First-principles data

## Ir2Pt2GeSi3 (Pm)
rSCAN results
density of states within about 0.2 eV of the Fermi level: 0.139 states/eV per atom

## Cs2AuTlI6 (P4/mmm)
r2SCAN results
density of states within about 0.2 eV of the Fermi level: 0.302 states/eV per atom

## HfZr2WN4 (P3m1), under 4.5 GPa
PBEsol results
density of states within about 0.2 eV of the Fermi level: 0.437 states/eV per atom

## SnSiTe (P4/nmm), +1.6% (001) biaxial strain
PBEsol results
density of states within about 0.2 eV of the Fermi level: 0.423 states/eV per atom

## Bi2TiAlO6 (Fm-3m), under 6 GPa
PBE results
remark: doubtful
density of states within about 0.2 eV of the Fermi level: 0.343 states/eV per atom

## YLaAl2Si2 (Imm2)
PBE results
remark: doubtful
density of states within about 0.2 eV of the Fermi level: 0.159 states/eV per atom

## CsCl-type YAu
PBE results
density of states within about 0.2 eV of the Fermi level: 0.604 states/eV per atom
mean Fermi velocity: 5.994 10⁵ m/s
shear modulus (Hill average): 32.66 GPa
Young's modulus (Hill average): 86.91 GPa
elastic constant C11: 127.1 GPa
elastic constant C12: 64.62 GPa

## LaPb3 (Pm-3m)
LDA results
density of states within about 0.2 eV of the Fermi level: 0.652 states/eV per atom

## FeCoNi (Imm2), uniaxial [100] strain of +1%
PBEsol results
density of states within about 0.2 eV of the Fermi level: 1.151 states/eV per atom
mean Fermi velocity: 2.410 10⁵ m/s
spin polarisation near the Fermi level: -69.73 %
largest spin moment on one atom: 2.507 μB
energy relative to the unstrained cell: 0.682 meV/atom
uniaxial stress, positive in tension: 2.218 GPa

## CsBiO3 (Pm-3m)
PBEsol results
remark: doubtful
density of states within about 0.2 eV of the Fermi level: 0.583 states/eV per atom

## Ag3Pd3Sn2 (Pmm2), lattice parameters set to Ag3Cu3Sn2 values
AM05 results
density of states within about 0.2 eV of the Fermi level: 0.366 states/eV per atom

## PdNb2S6, 2D form, +2% in-plane biaxial strain
PBE results
density of states within about 0.2 eV of the Fermi level: 0.147 states/eV per atom

## Ti2CN (P4/mmm)
LAK results
density of states within about 0.2 eV of the Fermi level: 0.309 states/eV per atom
mean Fermi velocity: 6.229 10⁵ m/s

## TaSTe (P-6m2)
PBE results
density of states within about 0.2 eV of the Fermi level: 1.097 states/eV per atom

## D022 tantalum trialuminide, uniaxially strained by +2% along [001], zero transverse strain
r2SCAN results
density of states within about 0.2 eV of the Fermi level: 0.145 states/eV per atom

## TiW (Cmmm), biaxially strained by +1.6% in the (010) plane, cell otherwise fixed
PBE+SOC results
density of states within about 0.2 eV of the Fermi level: 1.432 states/eV per atom
mean Fermi velocity: 3.655 10⁵ m/s